Calculated properties

Task: estimate the transition-state theory on optB88-vdW//r2SCAN+rVV10 result for Mo(CO)6 adsorbed on a full inhibitor layer of HCOOH (bound by HCOOH + OH* → CHO2* + H2O; 4.1 per nm²) on amorphous SiO2 surface with an OH density of 4.1 nm⁻² (1.45 nm² cell, gas at 10 Pa) (remark: not checked against measurements; one patch of a glass that a learned potential made; the slab has a lower form; with estimated vibrations).
Answer: log10(equilibrium coverage) of the molecularly adsorbed species at 250 °C, as a fraction of sites and with reactions neglected -6.7

Q: What does transition-state theory on optB88-vdW//r2SCAN+rVV10 give for isopropoxodimethylaluminium adsorbed on a full inhibitor layer of bis(dimethylamino)dimethylsilane (bound by SiMe2(NMe2)2 → SiC4H12N* + C2H6N*; 1.3 per nm²) on clean (110) surface of tungsten (1.48 nm² cell, gas at 10 Pa) (remark: not checked against measurements; with estimated vibrations)?
A: The log10(equilibrium coverage) of the molecularly adsorbed species at 250 °C, as a fraction of sites and with reactions neglected is -7.7.